CaAg2Te2 (space group P-3m1)
functional: r2SCAN meta-GGA
remark: doubtful: two programs disagree under PBEsol
αc at 300 K: 3.029 ppm/K